First-principles data

MgZnO2 (space group P3m1)
functional: DFT-PBEsol
formation enthalpy: -2.10 eV/atom

Ba2SrRu3O9 (space group P4/mmm)
functional: DFT-PBEsol
formation enthalpy: -1.86 eV/atom